With r²SCAN+rVV10, we obtain for GaPS2Se2 (space group P1) a minimum P–S interatomic distance of 2.05 Å, a minimum P–Se interatomic distance of 2.21 Å and a minimum Ga–S interatomic distance of 2.30 Å. Calculations on ClO4PbRe (space group Pmn21) with DFT-r2SCAN yield a minimum Re–O interatomic distance of 1.71 Å, a minimum Pb–O interatomic distance of 2.49 Å and a minimum Pb–Cl interatomic distance of 2.82 Å. With r²SCAN+U, we obtain for CaLaCrMoO6 (space group Pc) a minimum Cr–O interatomic distance of 1.96 Å, a minimum Mo–O interatomic distance of 2.00 Å, a minimum Ca–O interatomic distance of 2.37 Å and a minimum La–O interatomic distance of 2.39 Å. With DFT-r2SCAN, we obtain for ordered BeTe0.6Se0.4 (space group I-4m2) a minimum Be–Se interatomic distance of 2.29 Å and a minimum Be–Te interatomic distance of 2.42 Å.